Calculated properties

With HSE, we obtain for Sr on Hf's site next to Sr on Hf's site in monoclinic HfO2 (P21/c) (remark: the host may rearrange around Sr_Hf–Sr_Hf(0); the host may rearrange around Sr_Hf(0)) a binding energy E_b (isolated defects minus complex) for (Sr_Hf-Sr_Hf)^× formed from Sr_Hf^× + Sr_Hf^× of 1.35 eV.